First-principles data

r2SCAN+rVV10 run on BL PdTeSe (remark: this method failed a lab check: work of separation) finished: interfacial work of separation = 0.598 J/m²
r2SCAN+rVV10 run on YNiSb(100)/ZrSe2(0001) finished: separation work = 1.07 J/m², shortest distance across the interface = 2.29 Å, interface dipole potential = -1.51 eV